{"formula": "Sc2HfWOs4", "sg": "R-3m", "case": "(01-18) surface", "xc": "r²SCAN", "surface energy σ [J/m²]": 2.74}
{"formula": "RbAcS2", "sg": "R-3m", "xc": "r2SCAN+rVV10", "B0 [GPa]": 39}
{"formula": "SiSe2", "sg": "I-42d", "xc": "the study of doping limits (r2SCAN+rVV10, against HSE06's band edges)", "p-type pinning energy relative to the VBM [eV]": -0.48, "n-type pinning energy below the CBM [eV]": 0.14, "larger of the n-type and p-type doping limits [eV]": 0.14}
{"formula": "YNb27V26C54", "sg": "P-3m1", "xc": "PBEsol", "volumetric mass density [g/cc]": 7.02, "energy above the convex hull of competing phases [meV atom⁻¹]": 99, "electronic density of states at the Fermi level N(EF) [per eV per atom]": 0.46}
{"formula": "Ta2FeCo3Al2", "sg": "Pn-3m", "xc": "r²SCAN", "formation energy per atom [eV/atom]": -0.43}
{"formula": "ordered In0.25Ga0.75Sb0.75As0.25", "sg": "Pmn21", "xc": "r2SCAN+rVV10", "calculated electronic band gap [eV]": 0.25}
{"formula": "Ca2YAl3Hf2O12", "sg": "I41/acd", "xc": "r²SCAN", "cell volume per atom [A^3/atom]": 12.1}
{"formula": "ScTaC2", "sg": "R-3m", "case": "(10-14) slab, slab: large", "xc": "r²SCAN", "energy of adsorption of NH3 (r²SCAN meta-GGA) [eV]": -0.78}